Calculated properties

At the HSE06 on r²SCAN geometries level, a Zn atom (bonded to 4 O; to 5 O without the defect; 2.41 Å from the defect) at an O vacancy with one H 2.1 Å away (charge -1; as H on metal; the missing O was bonded to 3 In and 1 Zn; the metals nearest to the vacant site are In at 1.6 Å, In at 1.8 Å, Zn at 2.4 Å, In at 2.8 Å and In at 3.5 Å) in non-crystalline In–Ga–Zn oxide with [In]:[Ga]:[Zn] = 10:1:1 (remark: such values missed their lab check; a learned potential made the glass; it may ionize in a larger cell; metals trap two of the electrons, and in HSE06 such forms are almost never as stable as charge +1) shows a ⁶⁷Zn quadrupole coupling C_Q (eQV_zz/h) of 25.0 MHz. At the ωB97M-V/C-PCM//B3LYP-D4 level, the aqueous cleavage of the Si-N bond of Si(NH2)2(OH)-NH2 (a cluster model of silicon nitride) by H2PO4⁻ (3 further explicit waters, etchant at 1 mol/L, an alternative to the lowest path found, associative path) (remark: this method missed its lab check; ωB97M-V's Si-N barriers are far below those from measured etch rates) shows a maximum Gibbs energy rise from the reactants or any minimum to a later transition state at 25 °C of 56.7 kJ/mol. At the optB88-vdW//rev-vdW-DF2 level, the reaction Hf(MeCp)(CH3)* → Hf(MeCp)* + CH3* on Si-terminated HfSi(210) (axes b < c < a) (remark: the same calculation in rev-vdW-DF2 missed its lab check) shows an Ea from the adsorbed reactant of 1.39 eV. At the LDA on r²SCAN+rVV10 geometries level, a wurtzite AlN(0001) film sandwiched between Ti-terminated TiN(111) electrodes under short-circuit conditions (8 cation planes thick, rock-salt TiN strained to fit the film, abrupt single-domain model, with 2/3 N added for each outermost cation at its top interface, polarized away from the top interface) (remark: not checked against measurements; an electrode reconstructed; includes any change in the interface's reconstruction) shows a ΔE(stoichiometric → N-rich interface), with N taken from N₂ at 0 K, uncorrected of 0.06 eV per N added. According to r²SCAN+rVV10, the reaction GeH3C4H9(g) → GeH2C4H9* + H* (dissociative adsorption) at the two atoms of one dimer (bare Ge and bare Ge) on adsorbate-free Ge(001)-(2×1) (periodic surface cell, 2.56 nm²) has a TS distance between the two Ge atoms that become bonded of 2.92 angstrom, a d(H–Ge) at the TS (bond formed) of 1.67 angstrom, a d(Ge–H) at the TS (bond cleaved) of 1.86 angstrom and a lower bound on the TS imaginary frequency of 207 1/cm. At the DFT-HSE06 level, an Au_Ga center in zinc-blende GaAs in F-43m (charge 0, spin 1, about C3v symmetry, nucleus: Au with 4 As at 2.47 to 2.53 Å, part of the defect and with the most spin) (remark: transition-metal guests' couplings missed their lab check; the ground state is unsure; sensitive to the k-mesh; the orbital term is left out, and may be large) shows an A_iso(¹⁹⁷Au) of -46.2 MHz and a b(¹⁹⁷Au) (A∥ = A_iso + 2b) of -6.06 MHz. At the DFT-HSE06 level, a Ca_Be center in wurtzite BeO in P6₃mc (using elemental reference phases for the atomic chemical potentials) (remark: not checked against measurements) shows a formation energy ΔEf with the Fermi level at the center of the bandgap of 3.42 eV, a stable charge state q at midgap EF of 0.00 e, a defect formation energy of the +1 charge state for EF at the valence band edge of 3.21 eV, a defect formation energy of the 0 charge state for EF at the valence band edge of 3.42 eV and a defect formation energy of the -2 charge state for EF at the valence band edge of 21.19 eV. At the HSE06-D3(BJ)//r²SCAN+rVV10 level, the etch reaction NiF2(s) + C2H6(g) → NiF(C2H5)(g) + HF(g) of NiF₂ bulk in P42/mnm (remark: only r2SCAN+rVV10 has a lab check's verdict; another spin state is close in energy) shows an overall reaction energy, normalized per atom removed of 4.70 eV. At the rev-vdW-DF2 level, the reaction N2H4* → NH2NH* + H* on Ir(211) precovered with 1.6 hfac per nm² (1.82 nm² cell, hfac: hexafluoroacetylacetonate) shows a N-H bond length in the transition state (breaking bond) of 1.51 angstrom, a magnitude of the imaginary frequency at the transition state in the rigid-slab approximation of 1048 1/cm, a net QTAIM charge on the adsorbate in the transition state of 0.09 e and a ZPE correction to the forward barrier of -0.22 eV. According to rev-vdW-DF2, the band of the antisymmetric C-H stretch of CH3 bonded to C (mixed with the C-H stretch of CH2 bonded to C and N; 13 modes per cell) at the reacting site after the step O-H* + Hf(NEt2)4 → O-Hf(NEt2)3* + HNEt2 on α-cristobalite SiO2(101) with 4.9 single silanols per nm² (1.6 nm² cell) (remark: not checked against measurements; the product may have lower forms) has an infrared intensity I⊥ (per cell, field perpendicular to the surface plane) of 72 km/mol. At the r²SCAN+rVV10 level, the band of the bend of SiH bonded to three Mo (the higher in wavenumber of 2 such; 2 modes per cell) at the reacting site after the step Si2H6 → SiH3* + SiH3* on pristine Mo(110) (supercell cross-section 1.1 nm²) (remark: not checked against measurements; the product may have lower forms) shows an infrared intensity I⊥ (per cell, field perpendicular to the surface plane) of 0.0 km/mol. At the RPBE//rev-vdW-DF2 level, ScI₃* → ScI₂* + I* on Al/Sc-terminated Al₃Sc(111) with 5.2 preadsorbed C₂H₅ per nm² (cell cross-section 1.16 nm^2) (remark: the layer rearranges into a higher form than its reference, and a lower one may exist; getting through the layer probably has a higher barrier; only an estimate, as no saddle converged; it binds differently on the clean surface) shows a difference in gas-referenced transition-state energy between the covered and clean surfaces (covered − clean) of 3.60 eV. According to r²SCAN+rVV10//rev-vdW-DF2, solid Fe(C5H6ClO2)3 (C5H6ClO2 has SMILES CC(=O)C(Cl)=C(C)[O-]) (molecular crystal, SG C2/c, 2 f.u./primitive cell) (remark: the same calculation in rev-vdW-DF2 missed its lab check on differences between like compounds) has a sublimation energy at 0 K without ZPE of 161.3 kJ/mol and a sublimation enthalpy at 298 K, estimated as the static lattice energy magnitude minus 2RT of 156.3 kJ/mol. At the DD-PBE0 on HSE06 geometries level, the Ca_Al–Mg_Al pair in corundum (Al₂O₃) (charge -1, spin 1/2, about C1 symmetry, nucleus: Al with 6 O at 1.85 to 1.98 Å, 2.8 Å from the atom with the most spin) shows a ²⁷Al quadrupolar coupling constant of -2.08 MHz and a spin density integrated over the atom's Voronoi cell of -0.005 electrons. According to harmonic transition-state theory on rev-vdW-DF2, the reaction SiBr3CH3* → SiBr2CH3* + Br* on Si-terminated Mo5Si3(110) (remark: this method missed its lab check on barriers; an adsorbed state has a lower form, perhaps behind a barrier; DFT didn't follow the whole path) has a log10 of the forward rate constant in s⁻¹ at 200 °C of 8.8, a log10 of the forward rate constant in s⁻¹ at 300 °C of 9.4 and a log10 of the forward rate constant in s⁻¹ at 400 °C of 9.9. At the LAK on r²SCAN geometries level, a Ga atom (bonded to 4 O at 1.81 to 1.93 Å) in non-crystalline In–Ga–Zn oxide with [In]:[Ga]:[Zn] = 1:2:1 (quenched, defect-free, sample ID 7) (remark: such values missed their lab check; a learned potential made the glass) shows a ⁷¹Ga quadrupole coupling C_Q (eQV_zz/h) of 19.1 MHz. At the binary-encounter-Bethe (BEB) theory on Hartree-Fock orbitals with an ωB97M-V threshold level, gaseous ReO3H (name: hydridotrioxorhenium) (remark: not checked against measurements) shows a total electron impact ionisation cross-section at 15 eV of 0.418 Å², a total electron impact ionisation cross-section at 20 eV of 1.77 Å² and a total electron impact ionisation cross-section at 30 eV of 4.39 Å². At the TASK on r²SCAN geometries level, Sn-doped InAlP₂ (P-4m2, 6.25% of In sites substituted, 6.8×10²⁰ cm⁻³) (ordered alloy supercell, periodic charge-neutral doping, pristine r2SCAN lattice constants, SOC not included) (remark: not checked against measurements; its carriers are neither clearly free nor bound) shows a VBM shift upon doping, with host-core alignment of -0.027 eV, a spectral weight retained by the valence band edge of 99 %, a projection of the VBM state onto Sn of 0.6 %, a valence-band-edge spin splitting ΔEv (minority − majority) of 0.015 eV, an EC(doped) − EC(undoped) with the host cores aligned of -0.065 eV and an unfolded weight at the conduction band edge Ec of 98 %. At the DFT-PBEsol level, ZrAl3 in I4/mmm (D023 structure, in shear on (010) along [100], other stresses relaxed) (remark: the same calculation in r2SCAN missed its lab check) shows an ideal shear strength τ_max (first peak of true stress vs. strain) of 17.2 GPa. At the rev-vdW-DF2 level, atomic sulfur adsorbed on the silicon-terminated (10-12) surface of NbSi₂ (lowest-energy site at a coverage of 1.0 S/nm²) shows a S z-coordinate relative to the top atoms of the clean slab (positive towards vacuum) of 0.53 angstrom, a nearest-neighbor S–Si distance of 2.20 angstrom, a nearest-neighbor S–Nb distance of 2.51 angstrom and a Bader net atomic charge Q(S) of -1.04 e. At the optB88-vdW//rev-vdW-DF2 level, H loss from adsorbed AlH(CH₃)₂ to give Al(CH₃)₂* and H* on the Al/Ir termination of IrAl(110) after preadsorption of 9.8 F atoms nm⁻² (cell cross-section 1.02 nm^2) (remark: this method puts whole depositions too far uphill; the surface itself rearranges; the layer rearranges into a higher form than its reference, and a lower one may exist; an adsorbed state may be short-lived; it may split as it lands; the layer has a lower arrangement that the search missed; the search may have missed a lower arrangement of the layer; may include a further rebuilding of the surface) shows a reaction energy relative to isolated adsorbed species, without coadsorbate interactions of -0.13 eV. According to rev-vdW-DF2//r²SCAN+rVV10, EtOH adsorbed on Si(100)-(2×1), with one Br on each dimer atom (coverage 0.85 per nm², intact) (remark: not checked against measurements) has an Ead (negative values indicate attraction to the surface) of -0.25 eV. At the HSE06 on r²SCAN geometries level, an In atom (neighbours O at 2.11, 2.18, 2.20, 2.21, 2.33 and 2.49 Å; nearest metal Ga at 3.11 Å; 4.25 Å from the defect) at an O vacancy holding one H (charge 0; as H on metal; the missing O was bonded to 2 In and 1 Ga; nearest metals Ga at 1.9 Å, In at 2.3 Å, Zn at 2.7 Å, In at 2.7 Å and In at 3.6 Å) in a-InGaZnO₄ model prepared by cooling at 270 K/ps (remark: not checked against measurements; a learned potential made the glass; it may ionize in a larger cell; this method's Ga and In couplings were 30 to 70% too small in two measured radicals; the isotropic part lacks core polarization; this form is never the stable one in HSE06) shows an a_iso(¹¹⁵In) of 200 MHz, a weakest principal hyperfine coupling to the indium-115 nucleus of 197 MHz, an A_mid(¹¹⁵In) (hyperfine principal value of intermediate magnitude) of 197 MHz and a principal ¹¹⁵In hyperfine coupling constant of greatest magnitude of 206 MHz. According to TASK, an O vacancy with added 2 H near the interface of SiO2 on the polar faces of 4H-SiC (5.0 Å inside the amorphous SiO₂ layer from interface 1, which it forms with the Si face ((0001)) of 4H-SiC) (remark: one site in one model; a metastable level in HSE06; the passivant doesn't stay bonded at the defect; the same calculation in HSE06 missed its lab check) has a trap energy ET − EV for the +2/+1 transition, with EV of 4H-SiC of 1.77 eV. According to DFT-HSE06, the C_O–Zr_Hf pair in monoclinic HfO₂ in P2₁/c (charge +3, spin 1/2, on the O site with 3 Hf at a mean 2.08 Å, about C1 symmetry, nucleus: Hf with 7 O at 2.07 to 2.20 Å, 2.91 Å from the atom with the most spin) has a spin density integrated over the atom's Voronoi cell of 0.008 electrons, a p contribution to the site's PAW-sphere spin magnetisation of 0.001 electrons and a d contribution to the site's PAW-sphere spin magnetisation of 0.006 electrons. According to r²SCAN ΔSCF on HSE06 geometries, an O atom (bonded to 1 H at 0.99 Å and 2 In at 2.08 to 2.14 Å; bonded to the added H; 1.0 Å into the amorphous InGaZnO4 from the interface) at a Ga vacancy with added 2 H (charge -1; 2.4 Å into the amorphous InGaZnO4 from the interface) in a stack of SiO₂ on InGaZnO₄ (both amorphous) (remark: atoms' shifts narrowly missed their lab check; one small model of the interface; includes a wider rearrangement of the stack; atoms move off their sites) has an O 1s core-level shift with respect to the mean binding energy in the interior of a-InGaZnO₄ without the defect of 0.67 eV. According to r²SCAN+rVV10, the etch step Cl2(g) → 2 Cl (each on 1 Si) (Cl2 breaking its Cl-Cl bond) on unpassivated 4H-SiC(11-20) (1.07 nm^2 surface supercell) (remark: the path was followed in a higher electronic state) has a reaction ZPE change, ΔZPE_rxn (product minus separated reactants) of 0.04 eV. According to harmonic transition-state theory on RPBE//rev-vdW-DF2, the reaction Ti(CH3)Cl3* → Ti(CH2)Cl3* + H* on Al-terminated Al3Ti(110) has a log10 of the forward rate constant in s⁻¹ at 200 °C of 0.4, a log10 of the forward rate constant in s⁻¹ at 300 °C of 2.6, a log10 of the forward rate constant in s⁻¹ at 400 °C of 4.2, a log10 of the backward rate constant in site⁻¹ s⁻¹ at 300 °C and unit coverages of 6.6 and a log10 of the probability of reaction per surface impingement from the gas at 300 °C of -8.6. According to r²SCAN molecular dynamics, one impact of a neutral 25 eV Xe atom on pristine W(110) (target at 0 K, bombarded at normal incidence, line of incidence 0.87 Å from W in the surface plane and 0.84 Å from W 2.1 Å beneath it, depth zero at the highest host atom, negative on the vacuum side) (remark: one trajectory, not a mean) has a potential energy change at 60.8 fs of 11.27 eV, a potential energy change at 89 fs of 12.48 eV, a potential energy change at 137.9 fs of 12.04 eV, a potential energy change at 161.4 fs of 13.68 eV, a potential energy change at 184.9 fs of 12.90 eV and a potential energy change at 231.8 fs of 8.57 eV. According to HSE06 on HSE06+D3(BJ) geometries, a Hf atom (bonded to 6 O at 1.96 to 2.30 Å; 1.9 Å from the defect's centre; 2.2 Å into the amorphous HfO2 from the interface) at an O vacancy (charge +2; 1.1 Å into the amorphous HfO2 from the interface) in a stack of amorphous HfO2 on monolayer MoS2 (remark: one small model of the interface; the defect has rebonded away from its first site) has a q_IAO(Hf) in the ground state of 1.61 e. At the LAK on r²SCAN geometries level, an O atom (bonded to 2 In, 1 Ga and 1 Zn at 1.83 to 2.62 Å) in amorphous In-Ga-Zn oxide (In:Ga:Zn = 4:1:1) (defect-free, quenched sample 7) (remark: such values missed their lab check; a learned potential made the glass; the sign means little, as η is near 1) shows a ¹⁷O NMR quadrupolar coupling parameter C_Q of -3.78 MHz. At the r²SCAN+rVV10 + transition-state theory with a kT/h prefactor level, an O vacancy near the interface of SiO2 on Si(110) (5.0 Å into the amorphous SiO2 from interface 1, total charge 0, reaction: Si-Si + H2 → Si-H + H-Si) (remark: one path at one site in one model; not checked against measurements) shows a log10(kf/s⁻¹) with zero-point energy correction at 125 °C of -13.3, a log10(kf/s⁻¹) with zero-point energy correction at 400 °C of -2.4, a decadic logarithm of the ZPVE-corrected rate constant of the reverse reaction in s⁻¹ at 125 °C of -17.9 and a decadic logarithm of the ZPVE-corrected rate constant of the reverse reaction in s⁻¹ at 400 °C of -5.1.